Calculated properties

Task: estimate the RPBE//r2SCAN+rVV10 result for the reaction P (adatom) + Si (top layer) → P (top layer) + Si (adatom) (an adatom's exchange into the top layer) on clean silicon (001) 2×1 surface under an equibiaxial in-plane strain of +1.5% (2.44 nm² cell) (remark: not checked against measurements; a bare dimer is flat rather than buckled in some state; on this stretched face a flat dimer may be lower).
Answer: reaction energy (negative = exothermic) 0.64 eV and reaction energy for forming the product at the most favorable site found 0.08 eV

Task: estimate the rev-vdW-DF2//r2SCAN+rVV10 result for the reaction Sn (adatom) + Si (top layer) → Sn (top layer) + Si (adatom) (an adatom's exchange into the top layer) on clean silicon (001) 2×1 surface under an equibiaxial in-plane strain of −3.0% (2.22 nm² cell) (remark: not checked against measurements).
Answer: reaction energy (negative = exothermic) 0.59 eV and reaction energy for forming the product at the most favorable site found 0.29 eV

Task: estimate the HSE06 on r2SCAN geometries result for InAs (F-43m) with Ge on 6.25% of the As sites (1.1×10²¹ cm⁻³) (periodic array of neutral dopants, at the undoped r2SCAN+rVV10 lattice, no spin-orbit coupling) (remark: not checked against measurements).
Answer: cell volume times rms matrix element of the dopant potential between valence states separated by 0.73 Å⁻¹ and lying 0.26 eV from the band edge 120 eV Å³

Task: estimate the DFT (r2SCAN) result for a stack of amorphous HfO2 on amorphous InGa3Zn2O8 (interface 1) (remark: one small model of the interface; the same calculation in HSE06 missed its lab check).
Answer: ΔEV, EV(a-InGa3Zn2O8) − EV(a-HfO2) -0.45 eV and conduction band minimum of amorphous HfO2 relative to the conduction band minimum of amorphous InGa3Zn2O8 3.19 eV